Calculated properties

| compound | space group | case | functional | remark | result |
|---|---|---|---|---|---|
| SnAgSr | P63/mmc, No. 194 | - | SOGGA | doubtful | density of states within about 0.2 eV of the Fermi level 0.642 states/eV per atom |
| MnP-type NiSi | Pnma, No. 62 | - | MS-PBEl | doubtful | density of states within about 0.2 eV of the Fermi level 0.226 states/eV per atom |
| LiMg5 | P-62m, No. 189 | keeping the Mg5Zn lattice | r2SCAN | - | density of states within about 0.2 eV of the Fermi level 0.294 states/eV per atom; Drude plasma energy (mean over directions) 6.080 eV; Drude plasma energy (in the basal plane) 5.936 eV; Drude plasma energy (along c) 6.356 eV; resistivity times mean free path, ρλ (mean over directions) 13.66 10⁻¹⁶ Ω m²; resistivity times mean free path, ρλ (in the basal plane) 14.31 10⁻¹⁶ Ω m² |
| Ti2IrAl5 | C222 | - | PBEsol | - | density of states within about 0.2 eV of the Fermi level 0.523 states/eV per atom; shear modulus (Hill average) 65.97 GPa; Young's modulus (Hill average) 170.9 GPa; Poisson's ratio (Hill average) 0.295; longitudinal speed of sound in a polycrystal 6.238 km/s; transverse speed of sound in a polycrystal 3.363 km/s |
| Ga2CuPt | I-4m2, No. 119 | - | PBEsol | - | density of states within about 0.2 eV of the Fermi level 0.246 states/eV per atom; mean Fermi velocity 7.809 10⁵ m/s; shear modulus (Hill average) 33.82 GPa; Young's modulus (Hill average) 94.69 GPa; elastic constant C11 221.1 GPa; elastic constant C12 140.4 GPa |
| BiAl2SbTe4 | P2/m, No. 10 | - | HSEsol | - | density of states within about 0.2 eV of the Fermi level 0.350 states/eV per atom |
| PdNb3 | Pm-3n, No. 223 | - | rSCAN | - | density of states within about 0.2 eV of the Fermi level 1.123 states/eV per atom |
| ThSi2-type BaGe2 | - | - | WC | - | density of states within about 0.2 eV of the Fermi level 0.371 states/eV per atom |
| Al4PtLaGe2 | R-3m, No. 166 | - | HSE06 | - | density of states within about 0.2 eV of the Fermi level 0.168 states/eV per atom; shear modulus (Hill average) 53.78 GPa; Young's modulus (Hill average) 135.2 GPa; elastic constant C11 177.3 GPa; elastic constant C12 60.11 GPa; elastic constant C13 47.72 GPa |
| Au2BaSb2 | P21/m, No. 11 | - | TM | - | density of states within about 0.2 eV of the Fermi level 0.344 states/eV per atom |
| BaLa2Cu | P4mm | on the lattice of BaLa2Ag | LDA (VWN) | - | density of states within about 0.2 eV of the Fermi level 1.416 states/eV per atom; mean Fermi velocity 2.531 10⁵ m/s |
| PdSn | P213 | - | PBEsol | - | density of states within about 0.2 eV of the Fermi level 0.303 states/eV per atom |
| MnFe2Si | Fm-3m | +2.4% shear strain between [110] and [001] | r2SCAN | - | density of states within about 0.2 eV of the Fermi level 0.912 states/eV per atom; mean Fermi velocity 1.544 10⁵ m/s; spin polarisation near the Fermi level 99.31 %; largest spin moment on one atom 2.837 μB; energy relative to the unstrained cell 3.762 meV/atom; shear stress 4.703 GPa |
| AuGeAs2 | C2/m | at 5 GPa | r2SCAN+SOC | - | density of states within about 0.2 eV of the Fermi level 0.310 states/eV per atom; mean Fermi velocity 9.361 10⁵ m/s |
| Re2NbZr | P4/mmm, No. 123 | shear strain of +3.38% between the [100] and [001] directions | LDA | - | density of states within about 0.2 eV of the Fermi level 0.590 states/eV per atom; mean Fermi velocity 5.476 10⁵ m/s; energy relative to the unstrained cell 5.856 meV/atom; shear stress 3.417 GPa |
| LaYMn2Rh2P4 | C222 | - | rev-vdW-DF2 | - | density of states within about 0.2 eV of the Fermi level 0.478 states/eV per atom |
| Ag | - | (111) in-plane biaxial strain of +3% | SCC-DFTB (tight binding) | - | density of states within about 0.2 eV of the Fermi level 0.336 states/eV per atom; mean Fermi velocity 11.71 10⁵ m/s; energy relative to the unstrained cell 12.94 meV/atom; mean in-plane stress, positive in tension 3.521 GPa |
| CuPdBa2 | R3m, No. 160 | - | optPBE-vdW | - | density of states within about 0.2 eV of the Fermi level 0.877 states/eV per atom; mean Fermi velocity 3.298 10⁵ m/s |
| Hf3SSe2Te3 | P3m1, No. 156 | - | MS-B86bl | - | density of states within about 0.2 eV of the Fermi level 0.184 states/eV per atom |
| VMnInBr6 | P312, No. 149 | - | PBEsol+SOC | - | density of states within about 0.2 eV of the Fermi level 0.581 states/eV per atom; largest spin moment on one atom 4.313 μB; largest orbital moment on one atom, in size 0.047 μB |
| Ga2Ru2YC | P4/mmm, No. 123 | - | PBEsol | - | density of states within about 0.2 eV of the Fermi level 0.508 states/eV per atom; shear modulus (Hill average) 97.53 GPa; Young's modulus (Hill average) 247.4 GPa; elastic constant C11 385.3 GPa; elastic constant C12 128.0 GPa; elastic constant C13 90.09 GPa |
| Cu2AuSn2 | P3m1 | at 3 GPa | r2SCAN | - | density of states within about 0.2 eV of the Fermi level 0.364 states/eV per atom |
| GaIr3YGd | R3m, No. 160 | under 12 GPa pressure | PBEsol+U | - | density of states within about 0.2 eV of the Fermi level 0.527 states/eV per atom; spin polarisation near the Fermi level 2.44 %; largest spin moment on one atom 6.916 μB |
| MoPt2-type Pt2V | - | (010) in-plane biaxial strain of -2.25% | WC | - | density of states within about 0.2 eV of the Fermi level 0.652 states/eV per atom; mean Fermi velocity 4.981 10⁵ m/s |
| infinite-layer SrCuO2 | P4/mmm | +1.6% biaxial strain in the (001) plane, other dimensions held | HSE06 | - | density of states within about 0.2 eV of the Fermi level 0.145 states/eV per atom; energy relative to the unstrained cell 7.715 meV/atom; mean in-plane stress, positive in tension 5.624 GPa |
| AgPtTi4 | P4/mmm, No. 123 | - | r2SCAN+SOC | - | density of states within about 0.2 eV of the Fermi level 0.530 states/eV per atom |
| ScO2 | P-1, No. 2 | - | WC | - | density of states within about 0.2 eV of the Fermi level 0.321 states/eV per atom |
| GaRh2Mg | Fm-3m, No. 225 | - | HSE06 | - | density of states within about 0.2 eV of the Fermi level 0.219 states/eV per atom; mean Fermi velocity 10.65 10⁵ m/s |
| PdPtMg2 | P4/mmm, No. 123 | - | r2SCAN+rVV10 | - | density of states within about 0.2 eV of the Fermi level 0.209 states/eV per atom; mean Fermi velocity 11.48 10⁵ m/s |
| Ni3Si | I4/mmm | - | HISS | - | density of states within about 0.2 eV of the Fermi level 0.299 states/eV per atom; mean Fermi velocity 7.755 10⁵ m/s |
| Co4PtAl5 | P4/mmm | +3.38% shear strain between [110] and [001] | r2SCAN | - | density of states within about 0.2 eV of the Fermi level 0.287 states/eV per atom; energy relative to the unstrained cell 5.487 meV/atom; shear stress 4.446 GPa |
| Pd8VNb | Cmmm, No. 65 | - | HSE06 | - | density of states within about 0.2 eV of the Fermi level 0.604 states/eV per atom |